Computed values

Cl$_{6}$CrKZn (space group P$\bar{3}$1c) by r²SCAN+U+rVV10 => cell volume per atom 25 Å3/atom